DFT results

Y-Au-Ag compound Y3AuAg2 in P-3m1 by HSE (remark: without LO-TO splitting) -> highest phonon wavenumber at q = 0 (without LO–TO splitting) 147 cm^-1